First-principles data

* reaction Ru(dmbd)(CO)3* → Ru(CO)3* + dmbd* on Ru(10-15) precovered with 11.8 H per nm², 1.69 nm² cell, dmbd: 2,3-dimethylbutadiene: r2SCAN+rVV10//rev-vdW-DF2 (remark: the same calculation in rev-vdW-DF2 missed its lab check on clean surfaces' barriers; the clean surface was searched harder than the layer; DFT didn't follow the whole path; it binds differently on the clean surface) transition-state destabilisation relative to the clean surface, both energies referenced to the gas (positive = less stable) 2.32 eV